[r2SCAN] beta-trisilicon tetranitride in P63/m, hexagonal, interstitial Fe (Fe(i)), total magnetic moment 3 μB for q = +1 and 2 μB for q = 0 (remark: this method missed its lab check): ε(+/0) − E_v = 3.63 eV, E_c − ε(+/0) = 1.36 eV
[RPBE at r2SCAN's lattice] β-gallium sesquioxide, complex formed by a C-on-O substitution and a Ti-on-Ga substitution (C(O)–Ti(Ga)), charge +1, at a 3-fold site of O and a 6-fold site of Ga, Cs symmetry: bond length r(C–O) in the defect centre = 1.549 Å